Compound, Space group, System, Functional, Result
VW3N4, "Imm2, #44", -, SevenNet-l3i5 (machine-learned potential), average volume per atom 10 Å^3/atom
Y3Pd2Ga3Ge, "P-62m, #189", "(10-10) face, slab thickness = 12.7 Å", r2SCAN meta-GGA, surface energy 1.4 J m⁻²
CoGe (cobalt monogermanide), "Pnma, #62", -, r2SCAN meta-GGA, ΔHf -0.1 eV per atom
CrNi5Zn4, P4/mmm, -, DFT (PBEsol), lowest Γ-point phonon frequency excluding acoustic modes (imaginary reported as negative) 69.40 1/cm